1. bare Ag(111) substrate, ordered monolayer of the phosphonic acid C12H11O3P (R-PO(OH)2 → RPO3H* + ½ H2, R = biphenyl-4-yl), surface density 3.97 molecules per nm², 2 in each cell: rev-vdW-DF2 average number of bonds formed with the substrate 3 per molecule, average O(molecule)–Ag(surface) bond distance 2.40 Å
2. bare m-ZrO$_{2}$(001) surface, ordered monolayer of the carboxylic acid C7H6O2 (R-COOH → RCOO* + H*, R = phenyl, H* on a surface anion), surface density 3.73 molecules per nm², 1 in each cell: rev-vdW-DF2 (remark: includes a rearrangement of the surface) average number of bonds formed with the substrate 3 per molecule, average O(molecule)–Zr(surface) bond distance 2.37 Å
3. bare Pd(111) substrate, ordered monolayer of the phosphonic acid C6H7O3P (R-PO(OH)2 → RPO3H* + ½ H2, R = phenyl), surface density 5.09 molecules per nm², 2 in each cell: rev-vdW-DF2 (remark: r2SCAN+rVV10's magnetism here may be an artefact; without spin, though the layer may be magnetic) average number of bonds formed with the substrate 2.5 per molecule, average O(molecule)–Pd(surface) bond distance 2.21 Å
4. bare RuO2(110), ordered monolayer of the carboxylic acid C7H6O2 (R-COOH → RCOO* + H*, R = phenyl, H* on a surface anion), 5.1 molecules per nm², 2 per cell: rev-vdW-DF2 (remark: r2SCAN+rVV10's magnetism here may be an artefact; not every molecule is bonded to the surface; protons moved, so the layer isn't quite the equation's product; without spin, though the layer may be magnetic) average number of bonds formed with the substrate 1 per molecule, average O(molecule)–Ru(surface) bond distance 2.08 Å